Calculated properties

Q: What does B3LYP-D4/C-PCM give for the first saddle point on the reaction path for Si–O bond rupture by H3PO4 in water-solvated Si(OH)2F-OSiH3 (cluster model for SiO2) (6 further explicit waters, etchant at 1 mol/L, associative path; at this point: Si-O forms)?
A: The distance between the central Si and the leaving O is 1.625 angstrom, the imaginary frequency (absolute value) is 145 cm⁻¹, the length of the forming Si–O bond is 2.299 angstrom and the forming bond–leaving group bond angle is 81 deg.

Q: What does GGA-PBEsol give for monolayer SnGeSSe in the SnS structure (Ge, S above, Sn, Se below) (undistorted form, cell fixed to the polar phase) (remark: not checked against measurements)?
A: The energy relative to the polar phase is 199.90 meV per 4-atom cell.

Q: What does binary-encounter-Bethe (BEB) theory on G0W0 levels//ωB97X-D3(BJ) give for gaseous V(NCO)4 (name: tetrakis(isocyanato)vanadium) (remark: not checked against measurements)?
A: The total EI cross section (10 eV) is 0.0188 Å², the total EI cross section (12 eV) is 0.260 Å², the total EI cross section (15 eV) is 1.79 Å², the total EI cross section (20 eV) is 5.53 Å², the total EI cross section (30 eV) is 12.2 Å² and the total EI cross section (50 eV) is 18.7 Å².

Q: What does rev-vdW-DF2 give for Ru(acac)2(CO)2(ads) → Ru(acac)2(CO)(ads) + CO(ads) on H-precovered Ru(10-15) (8.9 H/nm²) (1.69 nm² cell, acac: acetylacetonate) (remark: this method missed its lab check on clean surfaces' barriers)?
A: The transition-state energy relative to the adsorbed reactant is 0.05 eV.

Q: What does PBEsol ΔSCF on r²SCAN+rVV10 geometries give for a surface Zr atom (bonded to 6 O, and to O of the adsorbate; 1.5 Å below the adsorbate-free surface's top heavy atom) beside intact adsorbed BuPO3H2 on hydroxylated monoclinic ZrO2(-111), with 4.5 bridging OH per nm² (coverage 0.75 per nm²) (remark: its lab check passed, but had no case like this; at best metastable, as a reacted form is lower; less sure for a transition metal in a compound)?
A: The Zr 3d5/2 chemical shift referenced to the substrate's own Zr 3d5/2 line is -0.11 eV.

Q: What does r2SCAN meta-GGA give for a free-standing 0.48 nm thick (110) film of ScAl in Pm-3m (2 atomic layers)?
A: The relaxed interlayer spacing d_1,2 (layers numbered from the top) is 2.417 angstrom.

Q: What does HSE06 hybrid DFT give for a near-interface V_In in a pseudomorphic In0.5Ga0.5As/InP(001) heterostructure (0.8 angstroms inside the InP from interface 1, at a site with 2 As and 2 P bonds) (remark: one site in one model; a broken-symmetry spin state)?
A: The M_tot (spin) for charge state -1 is 0.00 μB, the shortest P-P distance across the vacancy in charge state -1 is 3.66 angstrom and the highest Hirshfeld atomic spin density, on As, q = -1 is 0.54 μB.

Task: estimate the ωB97M-V/C-PCM//B3LYP-D4 result for the aqueous cleavage of the Ga-O bond of Ga(OH)2(H2O)-OZn(OH)(H2O)2 (a cluster model of an oxide of In, Ga, Zn or Sn, such as IGZO or ITO) by acid hydrolysis with H3O⁺ (microsolvated by 3 additional H2O, c(etchant) = 1 mol/L, bond hydrolysis) (remark: this method missed its lab check; the change with temperature is unreliable; the metal has fewer neighbors than in many solids, so may react far more easily than its film; the metal may hold too few waters; ωB97M-V's barriers on metals are below measured ones; forms with a further bridge, which can be much lower, were left out).
Answer: per-bond log10 TST rate (rate in s⁻¹) for 1 M etchant at T = 80 °C 4.1 and per-bond log10 TST rate (rate in s⁻¹) for 1 M etchant at T = 160 °C 5.7

Task: estimate the B2GP-PLYP-D3(BJ)//ωB97X-D3(BJ) result for gaseous Ti(NEt2)4 (name: tetrakis(diethylamido)titanium) (remark: not checked against measurements).
Answer: ionization energy without geometry relaxation 7.07 eV, adiabatic ionization potential 6.55 eV, adiabatic electron affinity EA_ad 0.24 eV and VDE of the anion 0.66 eV

Task: estimate the r2SCAN meta-GGA result for AlN:In,Y (8.33 and 8.33 cat%, respectively), layered hexagonal structure with the layers fixed flat (0 GPa, Al40In4Y4N48 quasirandom supercell, single configuration) (remark: not checked against measurements).
Answer: a-axis length 3.385 angstrom and cell length c 4.343 angstrom

Q: What does r²SCAN+rVV10 give for the reaction Ge-O + CH3OH → Ge-OCH3 + H-O of one molecule with one Ge-O bond in amorphous-phase GeO2 (transition state for attack on a representative 1.74 Å Ge–O bond, attacked Ge coordinated by 4 O, leaving O by 2 Ge at 126° to that bond) (remark: a learned potential made the glass; the highest of 2 saddles)?
A: The QTAIM charge of the attacked Ge center is 2.51 e, the q_Bader(leaving O) is -1.25 e, the atoms-in-molecules (AIM) net charge of the molecule's oxygen is -1.21 e and the atoms-in-molecules (AIM) net charge of the transferred hydrogen is 0.65 e.

Q: What does PBEsol on HSE06 geometries give for a Nb-on-Si substitution (Nb_Si) in beta-Si3N4 in P6_3/m (charge 0, spin 1/2, about Cs symmetry, nucleus: Si with 4 N at 1.69 to 1.77 Å, 2.97 Å from the atom with the most spin) (remark: the isotropic part lacks core polarization)?
A: The ²⁹Si Fermi contact term is -47.0 MHz and the axial component b of the ²⁹Si hyperfine tensor (A∥ = a + 2b) is -1.32 MHz.